| crystal | symmetry | case | theory | remark | surface energy [J/m²] |
|---|---|---|---|---|---|
| Sc2HfCu | P4/mmm | (110) surface, 4.4 Å film | r2SCAN+SOC | doubtful: it includes the strain energy of another functional's geometry | 1.29 |
| monoclinic CaLaCuTe$_{3}$ | No. 11 | (010)-oriented surface, 4.3 Å slab | MACE-MPA-0 (machine-learned potential) | - | 0.39 |